Simulation summary

formula & space group & system & theory & calculated band gap E_g [eV] \\
\hline
CsF6LiZr & P312 & +3% equibiaxial strain in (0001), other strain components zero & vdW-DF-cx & 6.95 \\
B4P3As & I-42m & -2% uniaxial strain along [001] & GW (G0W0@HSE06) & 1.78 \\